Crystal	Symmetry	Case	Theory	Minimum optical phonon frequency ω_min at the Γ point (imaginary modes negative) [cm-1]
CuAu-ordered In0.5Ga0.5Sb	P-4m2	(001) plane strained biaxially by +0.5%	DFT-LDA	43.45
Ni3AgBi	P-6m2	-	DFT-LDA	22.83
KIrMnAs2	I-4m2	-	PET-OMat-S (machine-learned potential)	91.73
Cu2Mn2PAs	P4mm	-	PET-OMat-S (machine-learned potential)	82.61